Calculated properties

Within DFT-r2SCAN, a tetragonal Ta5WRu4(110) slab (#123) (9.0 Å film) is found to have a mean distance to the nearest neighbour of 2.636 Å, a distance between the film's outermost nuclei of 6.808 Å and a shortest distance between two atoms of 2.512 Å.